Simulation summary

Crystal	Symmetry	Case	Theory	Remark	Result
Zr2GaN	P63/mmc, #194	neutral Ga self-interstitial, 32-atom cell, μ_i = μ_i(pure element)	HSE06	doubtful: it includes the strain energy of another functional's geometry	formation energy 0.1 eV
PtBiS	P213	(001) surface, 12.6 Å film	HSE06	doubtful	theoretical band gap 0.2 eV
ScTiSi	-	thin (001)-oriented layer, film thickness ~7 Å, plane indexed on the ordered lattice	LDA	-	work function Φ 3.4 eV
Pt2B	P63/mmc, #194	Sb-on-Pt substitution, 1/16 substitution	LDA	-	mean density of states in a window of roughly ±0.4 eV centred on E_F 0.388 states/eV per atom
calcium thiosilicate (Ca2SiS4)	Fddd, #70	(001) slab, 11.2 Å thick film	PBEsol+D3(BJ)-ATM	-	theoretical band gap 2.6 eV
ordered Cd0.6Zn0.4Se0.4Te0.6	R3m, #160	(11-20) slab, 6.5 Å thick film	HISS	-	theoretical direct band gap 2.631 eV
Ga3Al2N3P2	R3m, #160	(11-20) slab, 6.8 Å thick film	HSE06	-	electron affinity χ 3.7 eV
CaMg3Hg4As4	P1, #1	-	PBEsol	-	theoretical density 7.147 g/cm³; average nearest-neighbor distance 2.711 Å; lattice parameter along the a axis 5.123 Å; length of lattice vector b 7.799 Å; cell parameter along the c axis 8.244 Å; Ca–neighbour distance averaged over the 9 closest atoms 3.147 Å